First-principles data

We ran r2SCAN+rVV10 on the band of the rock of CH3 bonded to C (mixed with the twist of CH2 bonded to C and Zn; the highest in wavenumber of 4 such; one mode per cell) at the reacting site before the step ZnEt* → Zn* + Et* (earlier: ZnEt2 dissociates at its bond to Et) on clean Ru(0001) (1.0 nm² supercell) and found that its share of the named motion in the band is 46 %.
We ran r2SCAN + T-matrix on As on Al's site in alpha-Al2O3 [R-3c] (charge -2, As relaxed off the site) (remark: not checked against measurements; the defect's scattering is probably a little low; a charged defect's resonance can depend on the cell's size) and found that its lowest resonant phonon-scattering frequency (sharp or broad, from the scattering phase shifts) is 4.0 THz.
We ran ωB97X-D3(BJ) on the product complex of the gas-phase ligand exchange NbH3F2 + SiH4 → NbH4F + SiH3F (singlet) and found that its Si-F distance (bond that the reaction forms) is 1.61 Å and its Si-F Mayer bond order (bond that the reaction forms) is 1.10.
When a wurtzite Al0.67Sc0.33N(0001) film sandwiched between two Pt(111) electrodes under short-circuit boundary conditions (8 cation planes thick, ordered alloy with zigzag chains of the rarer cation, fcc Pt strained to fit the film, abrupt single-domain model, polarized from bottom to top, with one added H atom in the layer of cation plane 4 from the bottom, one per 55 Å², neutral cell, planes counted from the interface that the polarization points away from) is calculated with r2SCAN+rVV10 (remark: not checked against measurements), the density of states at the Fermi level in cation plane 1 is 0.020 per eV per cation, the density of states at the Fermi level in cation plane 2 is 0.0036 per eV per cation, the density of states at the Fermi level in cation plane 3 is 0.00049 per eV per cation, the density of states at the Fermi level in cation plane 4 is 9.8e-05 per eV per cation, the density of states at the Fermi level in cation plane 5 is 0.00026 per eV per cation and the density of states at the Fermi level in cation plane 6 is 0.00059 per eV per cation.
We ran transition-state theory on ωB97M(2)//PBE0-D3(BJ) on the gas-phase reaction GaH2(SiH3) → GaH + SiH4 (remark: not checked against measurements) and found that its log10 of the high-pressure rate constant in s⁻¹ (300 °C) is -2.0 and its log10 of the high-pressure rate constant in s⁻¹ (400 °C) is 0.2.
When O trapped at a vacancy of Ta in TaSi2 [P6222] (O next to 3 Si) is calculated with r²SCAN (remark: rough, from a coarse k-mesh), the relaxation volume is -0.1 Å³.
When interstitial O in Mg3CdTe4 [P-43m] (an ordered alloy) is calculated with r2SCAN+rVV10, the distance from the O atom to its nearest neighbour, Mg (charge +1) is 1.97 Å and the distance from the O atom to its nearest neighbour, Mg (charge -2) is 1.95 Å.
When an F atom (in F3Si; bonded to Si, and to Hf of the surface) of reacted SiF4 (split into F3Si (on Hf and O) and F (on Hf)) on clean (001)-oriented monoclinic HfO2 surface (adsorbed at an areal density of 0.95/nm²) is calculated with HSE06 ΔSCF on r2SCAN+rVV10 geometries (remark: its lab check passed, but had no case like this; the surface is metastable, as it has a lower form; other products may be lower), the core-level F 1s binding energy (from the vacuum level of the adsorbate-free surface, calibrated to one measured line) is 693.99 eV.
When La on Ga's site in α-Ga2O3 [R-3c] (neutral, La relaxed off the site, 1e20 defects/cm³, averaged over directions) is calculated with PBEsol (partly with r2SCAN force constants) + T-matrix and Boltzmann transport (remark: the same calculation in r2SCAN missed its lab check; the change in the bonds probably reaches beyond the atoms calculated), the reduction of the lattice thermal conductivity at 300 K is 18 % and the added thermal resistivity at 300 K is 14 m K/kW.
When an N atom (in H5N2Si; bonded to H, N and Si; accepting an H bond from N) of the adsorbed product of the step N-SiH2Cl* + N2H4 → N-SiH2(NHNH2)* + HCl (earlier: SiH2Cl2 binds at N-H and loses Cl as HCl) on β-Si3N4(0001) surface with 6.0 NH2 and 6.0 NH groups per nm² (adsorbed at an areal density of 0.67/nm²) is calculated with PBEsol ΔSCF on r2SCAN+rVV10 geometries (remark: its lab check passed, but had no case like this; the product may have lower forms), the core-level N 1s binding energy (from the vacuum level of the adsorbate-free surface, calibrated to one measured line) is 403.57 eV and the core-level N 1s binding-energy shift (relative to the substrate's own line) is 3.01 eV.
When N substituting for Si near the interface between Si4O5N2 and Si(001) (at a depth of 3.9 Å in the Si from interface 1) is calculated with r²SCAN (remark: one site in one model; shallow levels aren't counted), the stable charge with the Fermi level at the VBM of Si is 0.00 e and the stable charge with the Fermi level at the CBM of Si is -1 e.
We ran r²SCAN on Si-site Rh in silicon carbodiimide nitride [Aea2, #41] (remark: the spin is unsure) and found that its unpaired electrons (charge +2) is 1, its unpaired electrons (charge +1) is 0.0, its unpaired electrons (charge 0) is 1, its unpaired electrons (charge -1) is 0.0, its unpaired electrons (charge -3) is 2 and its unpaired electrons (charge -4) is 1.
When polar orthorhombic (Pca21) ZrO2 with N on 3.12% of the anion sites and compensating vacancies on 1.56% of the O sites ((111) film at +2% biaxial strain, Zr32O61N2 cell, uniform polarization reversal with the polar and spacer layers swapping roles) is calculated with r2SCAN+rVV10 (remark: this method missed its lab check; real films switch at far lower fields), the intrinsic coercive field from the path's steepest slope (forward) is 6.7 MV/cm and the intrinsic coercive field from the path's steepest slope (backward) is 3.8 MV/cm.
When a substrate-free layer, 1.14 nm thick, parallel to the (111) plane of tantalum(III) nitride [Fm-3m, #225] (9-atomic-layer slab, Ta termination on both surfaces, 300 K, current ∥ [10-1]) is calculated with PBEsol on rescaled r2SCAN geometries (remark: not checked against measurements), the ballistic conductance per width is 14.2 G₀/nm, the ballistic conductance per cross-sectional area is 0.970 ×10¹⁵ S/m², the ratio to the bulk's ballistic conductance per area is 0.582 and the ratio to the bulk's conductivity (at the same constant relaxation time) is 0.335.
We ran rev-vdW-DF2//r2SCAN+rVV10 on the removal of one surface atom as GeO(g) on Ge(111), with one Cl on each top Ge atom, after adsorbing 7.2 O per nm² (1.25 nm² cell) (remark: not checked against measurements; a rebuilt layer, which a real surface needn't reach; an upper bound) and found that its removal energy (at the easiest site found, with any ligands taken from the surface) is 2.97 eV.
We ran r2SCAN+rVV10 on a top Ga atom (originally bonded to 6 F) carrying 1 Br (the surface has 1 F fewer) on GaF3(01-12) (6-fold coordinated site) (surface unit cell of 2.01 nm²) and found that its Bader charge of the Ga atom is 2.03 e, its outward displacement of the Ga atom is 0.06 Å, its length of the Ga atom's shortest bond to the surface is 1.94 Å and its number of the Ga atom's remaining bonds to the surface is 5.
We ran r²SCAN on an O atom (of a hydroxyl; neighbours Zn at 1.99 Å (which has 4 O), Zn at 2.01 Å (4 O), Zn at 2.04 Å (4 O); H at 0.971 Å; 0.97 Å from the defect) at interstitial H (charge +1; as a hydroxyl; nearest metals Zn at 2.5 Å, Zn at 2.5 Å, Zn at 2.6 Å, Ga at 3.1 Å and In at 3.6 Å) in amorphous In-Ga-Zn oxide (In:Ga:Zn = 1:3:6) (remark: such values missed their lab check; a learned potential made the glass; includes a lasting rearrangement of the glass) and found that its quadrupole coupling C_Q of ¹⁷O is -6.46 MHz and its field-gradient asymmetry η is 0.32.
We ran B3LYP-D4/C-PCM on Ga–N bond cleavage in GaCl2(H2O)-NH2 (a cluster model of GaN) by HF in aqueous solution (pathway with the entering group first bound to the metal, at 1 M etchant with 3 more explicit waters) (remark: this method missed its lab check; the metal has fewer neighbors than in many solids, so may react far more easily than its film; the metal may hold too few waters; ωB97M-V's barriers on metals are below measured ones) and found that its Gibbs energy rise at 25 °C (between the two points that set ωB97M-V's barrier) is 32.7 kJ/mol.
When one additional H atom incorporated in an amorphous Cu60Zr40 matrix (averaged over cells, excluding ZPE) is calculated with r²SCAN (remark: this method missed its lab check on diffusion barriers; a learned potential made the glass), the solution energy at the most stable site (per atom, from H2 gas) is -0.91 eV.
We ran DD-PBE0 on HSE06 geometries on a defect pair of Ga-site In and a vacancy on the N sublattice in α-gallium mononitride (charge +2, spin 1/2, about Cs symmetry, nucleus: Ga with 3 N at 1.88 to 1.89 Å, 3.32 Å from the atom with the most spin, mean of 2 alike) (remark: rough, as it's sensitive to the k-mesh; the isotropic part lacks core polarization) and found that its isotropic ⁶⁹Ga hyperfine coupling a is -11.9 MHz and its axial ⁶⁹Ga hyperfine coupling b (A∥ = a + 2b) is 19.5 MHz.
We ran RPBE//rev-vdW-DF2 on CH3 on Ir(100) (remark: the same calculation in rev-vdW-DF2 missed its lab check on binding energies) and found that its harmonic free energy of adsorption at 10 Pa (200 °C) is -0.50 eV, its harmonic free energy of adsorption at 10 Pa (300 °C) is -0.26 eV and its harmonic free energy of adsorption at 10 Pa (400 °C) is -0.01 eV.
When a C atom (in C6H18N3Sn; bonded to 3 H and N; one of 6 alike) of the adsorbed product of the step Si-H* + Sn(NMe2)4 → Si-Sn(NMe2)3* + HNMe2 on H-terminated Si0.5Ge0.5(100)-(2×1) (one H per dimer atom) (adsorbed at an areal density of 0.82/nm²) is calculated with HSE06 ΔSCF on r2SCAN+rVV10 geometries (remark: its lab check passed, but had no case like this; one random arrangement of the alloy; the product may have lower forms), the core-level C 1s binding energy (from the vacuum level of the adsorbate-free surface, calibrated to one measured line) is 289.81 eV.
We ran harmonic transition-state theory on optB88-vdW//rev-vdW-DF2 on the reaction Al(N(CH3)2)3* → Al(N(CH3)2)2* + N(CH3)2* on Al-terminated RuAl(100) precovered with 3.1 N(CH3)2 per nm² (1.61 nm² cell) (remark: the same calculation in rev-vdW-DF2 missed its lab check on clean surfaces' barriers; the layer rearranges into a higher form than its reference, and a lower one may exist; the search may have missed a lower arrangement of the layer; any barrier to entering the layer is left out; may be too fast, as any rise to the separated fragments isn't counted) and found that its log10 of the reaction probability per collision from the gas (300 °C, if the layer doesn't block it) is 0.0.
We ran optB88-vdW//rev-vdW-DF2 on Co(acac)2 adsorbed on Co/Si-terminated CoSi(100) precovered with 20.5 Co per nm² (1.56 nm² cell, acac: acetylacetonate) (remark: the same calculation in rev-vdW-DF2 missed its lab check on clean surfaces) and found that its adsorption energy (negative if bound) is -3.82 eV and its change in adsorption energy from the clean surface (positive if weaker) is -0.79 eV.
When the reaction N2* → 2 N* on Al/Cu-terminated η2-CuAl(001) (axes b < c < a) is calculated with harmonic transition-state theory on optB88-vdW//rev-vdW-DF2 (remark: the same calculation in rev-vdW-DF2 missed its lab check on barriers), the log10 of the forward rate constant in s⁻¹ (200 °C) is -3.5, the log10 of the forward rate constant in s⁻¹ (300 °C) is -1.0, the log10 of the forward rate constant in s⁻¹ (400 °C) is 0.9, the log10 of the backward rate constant in s⁻¹ (300 °C, per site at unit coverages) is -6.8 and the log10 of the reaction probability per collision from the gas (300 °C) is -13.9.
We ran rev-vdW-DF2 on Co/Si-terminated CoSi2(110) with one Si atom in the outermost plane replaced by Mg and found that its height of Mg above the clean surface's top atoms is 0.43 Å, its displacement of Mg from the lattice site is 0.49 Å, its distance from Mg to the nearest Co is 2.59 Å, its distance from Mg to the nearest Si is 2.75 Å, its Bader charge of Mg is 1.38 e and its largest displacement of a host atom is 0.21 Å.
When the gas-phase dissociation Fe(CO)4(N2) → Fe(CO)4 + N2 is calculated with r2SCAN-D4//ωB97X-D3(BJ) (remark: not checked against measurements; the double hybrid and the other functionals disagree; a ground state's spin is unsure), the bond dissociation energy at 0 K is 0.71 eV.
We ran PBE0-D3(BJ)//ωB97X-D3(BJ) on the post-reaction complex of the abstraction Ti(CH3)Cl3 + OH → Ti(CH2)Cl3 + H2O in the gas phase (in the doublet electronic state) (remark: not checked against measurements) and found that its enthalpy at 298 K relative to the separated reactants is -111.2 kJ/mol.
When CdTe (F-43m) with Cu on 3.12% of the Cd sites (4.5×10²⁰ cm⁻³) (periodic array of neutral dopants, at the undoped r2SCAN+rVV10 lattice, no spin-orbit coupling) is calculated with TASK on r2SCAN geometries (remark: the same calculation in HSE06 missed its lab check), the calculated change in the band gap on doping (between the host-like band edges) is -0.126 eV.
When a C atom (in a molecule with no bond to the surface; bonded to 3 H and N; one of 6 alike) of intact adsorbed HfCp(NMe2)3 on amorphous SiO2 with 4.1 Si-CH3 per nm² (coverage 0.69 per nm²) is calculated with HSE06 ΔSCF on r2SCAN+rVV10 geometries (remark: not checked against measurements; one small patch, and a learned potential made the glass), the core-level C 1s binding-energy shift (relative to C bonded to 3 H and N in gaseous HfCp(NMe2)3) is -0.85 eV.
When Si–N bond cleavage by aqueous HF2⁻ in the silicon nitride cluster model SiF3-N(SiH3)2 (4 additional explicit water molecules, 1 M etchant, associative mechanism) is calculated with ωB97M-V/C-PCM//B3LYP-D4 (remark: this method missed its lab check; ωB97M-V's Si-N barriers are far below those from measured etch rates), the Gibbs energy barrier at 25 °C (largest rise from the reactants or any minimum reached first) is 30.4 kJ/mol and the log10 of the Eyring rate per bond in s⁻¹ (25 °C, 1 mol/L of etchant) is 7.5.
When an O atom (bonded to 1 In and 3 Zn; 3.09 Å from the defect) at an O vacancy (charge +2; the missing O was bonded to 1 In and 3 Zn; nearest metals Zn at 2.3 Å, In at 2.3 Å, Zn at 2.6 Å, Zn at 2.7 Å and Zn at 2.7 Å) in amorphous InZnO_x (In/Zn = 1/3) is calculated with r²SCAN (remark: such values missed their lab check; a learned potential made the glass), the quadrupole coupling C_Q of ¹⁷O is 1.94 MHz and the field-gradient asymmetry η is 0.74.